DFT results

Within DD-r2SCAN, a B-for-Hf substitution (B_{Hf}) in monoclinic HfO2 (P2_1/c) (M_tot = 2 μ_B at q = +1, M_tot = 1 μ_B at q = 0) (remark: it has rearranged away from the named sites; the same atoms are lower as another defect) is found to have a ΔQ (+1/0) of 3.48 amu^½ Å and a ΔR_max between charge states +1 and 0 of 0.15 Å.